Simulation summary

## Al$_{3}$P$_{2}$As in I$\bar{4}$m2, No. 119, +1.5% biaxial strain in the (001) plane
PET-OMat-S (machine-learned potential) results
lowest ω$_{opt}$(Γ) (< 0 if imaginary): 105.9 1/cm
lattice thermal conductivity (κ$_{xx}$ + κ$_{yy}$ + κ$_{zz}$)/3 at room temperature: 43.73 W m-1 K-1
300 K lattice thermal conductivity (LTC) transverse to the c axis: 50.77 W m-1 K-1
orientation-averaged phonon thermal conductivity at room temperature for isotopically pure material: 43.73 W m-1 K-1

## MgCd$_{2}$Zn$_{3}$Te$_{6}$ in Pmm2, No. 25
r²SCAN results
lattice parameter a: 4.452 angstrom
unit-cell edge length b: 4.455 angstrom
unit cell dimension c: 19.09 angstrom
crystallographic density D$_{x}$: 5.309 g/cm3
average nearest-neighbor distance: 2.712 angstrom

## ordered In$_{0.5}$Ga$_{0.5}$As$_{0.5}$Sb$_{0.5}$ in Pmm2, No. 25
SG4 results
computed bandgap energy: 0.00 eV

## Hf$_{3}$MnO in Pm$\bar{3}$m, No. 221
MACE-MPA-0 (machine-learned potential) results
mean atomic volume: 17.2 Å³/atom

## BaMg$_{4}$Pb$_{2}$Si in P4/mmm, No. 123
HSE12 results
mean atomic volume: 27.0 Å³/atom

## LiNi$_{2}$Ge in Immm, No. 71
HISS results
mean atomic volume: 10.9 Å³/atom

## GeSi8C in R3m
r²SCAN results
electronic density of states near the Fermi level (within about 0.2 eV): 0.036 states/eV per atom

## CaZnOSe in P63mc
GGA-PBEsol results
formation energy: -1.83 eV per atom